DFT results

r²SCAN+rVV10 gives initially bare tetragonal SrTiO3(001), TiO2-ended, after replacing 7.4 O per nm² by S (A = 1.21 nm² per surface cell) (remark: a rebuilt layer, which a real surface needn't reach; from a provisional projection) a pre-modification ⟨ICOHP(Sr–O)⟩ over unbroken backbonds of outward-displaced surface Sr coordinated by 4 added S of -0.69 eV and a post-modification average ICOHP of the intact back-bonds to O from a raised surface Sr coordinated to 4 added S of -0.86 eV. r²SCAN+rVV10 gives fluorinated anatase TiO₂(001) with 4.7 terminal F per nm², after adsorption of 3.1 HF per nm² (A = 1.28 nm² per surface cell) (remark: a rebuilt layer, which a real surface needn't reach; from a provisional projection) an initial-state average ICOHP of the back bonds to O left unbroken, for surface Ti that gains 1 added F neighbors of -4.53 eV and a final-state average ICOHP of the unbroken back bonds to O of surface Ti atoms having 1 added F neighbours of -4.51 eV. r²SCAN+rVV10 predicts that hydroxyl-terminated monoclinic ZrO₂(1̄11) with 4.5 bridging OH/nm², loaded with 0.8 HCl/nm² (A = 1.33 nm² per surface cell) (remark: a rebuilt layer, which a real surface needn't reach; from a provisional projection) has an initial-state average ICOHP of the back bonds to O left unbroken, for surface Zr that gains 1 added Cl neighbors of -3.87 eV and a final-state average ICOHP of the unbroken back bonds to O of surface Zr atoms having 1 added Cl neighbours of -4.05 eV.